Calculated properties

the reaction RuOF4* + Si* → RuOF3* + SiF* on Ru(0001) by harmonic transition-state theory on RPBE//rev-vdW-DF2 => log10 of the forward rate constant in s⁻¹ (200 °C, per site at unit coverages) 9.1, log10 of the forward rate constant in s⁻¹ (300 °C, per site at unit coverages) 9.9, log10 of the forward rate constant in s⁻¹ (400 °C, per site at unit coverages) 10.4, log10 of the backward rate constant in s⁻¹ (300 °C, per site at unit coverages) -8.7
amorphous SiO2 with 4.1 OH/nm², reaction O-H* + Hf(NEtMe)4 → O-Hf(NEtMe)3* + HNEtMe (with further changes of bonds; Hf(NEtMe)4 = tetrakis(ethylmethylamido)hafnium), supercell area of 1.45 nm² by r2SCAN+rVV10 (remark: one patch of a glass that a learned potential made; other bonds change too; the slab has a lower form) => length of the new Hf-O bond in the product 1.94 Å
a-InGaZnO4:O_i, at a site where it rests at charge 0 as a peroxide ion, with O bonded to Ga at 1.98 Å, Zn at 2.23 Å, In at 2.25 Å, and O bonded to Ga at 1.97 Å, Zn at 2.43 Å, Fermi level at the conduction band minimum, against ½O2 by DD-PBE0 (remark: a learned potential made the glass; not checked against measurements, and a related check on crystals missed; one site in one model) => formation energy (charge 0) 1.21 eV, formation energy (charge -2) -2.30 eV
H–Si bond scission in adsorbed SiH to give adatoms on oxygen-precovered Mo(110) (10.7 O atoms/nm²), A = 1.12 nm² by rev-vdW-DF2 (remark: this method missed its lab check on clean surfaces' barriers; the layer rearranges into a lower form than its reference; the layer has a lower arrangement that the search missed; the barrier may be far too high, as the path may not begin at the reactant's lowest pose; the layer rearranges into a higher form than its reference, and a lower one may exist; the saddle is mainly another motion than the bond's breaking) => reverse activation barrier from the separately adsorbed products 0.44 eV
reaction of adsorbed N(CH3)2 with adsorbed NH3 to form adsorbed HN(CH3)2 and NH2 on W(110) by harmonic transition-state theory on RPBE//rev-vdW-DF2 => log10 of the forward rate constant in s⁻¹ (200 °C, per site at unit coverages) 5.7, log10 of the forward rate constant in s⁻¹ (300 °C, per site at unit coverages) 6.8, log10 of the forward rate constant in s⁻¹ (400 °C, per site at unit coverages) 7.6, log10 of the backward rate constant in s⁻¹ (300 °C, per site at unit coverages) 6.0
zinc oxide (ZnO), Co substitutional on Zn (Co_Zn), charge +1, spin 2, about Cs symmetry, nucleus: Co with 4 O at 1.86 to 1.89 Å, part of the defect and with the most spin by r2SCAN on HSE06 geometries (remark: not checked against measurements) => quadrupole coupling eQVzz/h of ⁵⁹Co 183 MHz
monoclinic HfO2 (P21/c), Se on O's site, in its lowest form at each charge by DD-r2SCAN (remark: not checked against measurements) => lowest principal value of the elastic dipole (positive if it expands the crystal) (charge 0) -1.6 eV, middle principal value of the elastic dipole (positive if it expands the crystal) (charge 0) 11.4 eV, highest principal value of the elastic dipole (positive if it expands the crystal) (charge 0) 29.6 eV
Si(100)-(2×1), with one H on each dimer atom, reaction Si-H* + Si(nPr)(OMe)3 → Si-OMe* + SiH(nPr)(OMe)2 (Si(nPr)(OMe)3 = trimethoxy(propyl)silane), 1.18 nm² cell by rev-vdW-DF2//r2SCAN+rVV10 (remark: r2SCAN+rVV10 missed its lab check on barriers) => activation barrier (from the adsorbed state) 1.25 eV, transition-state energy (relative to the separated reactants) 0.74 eV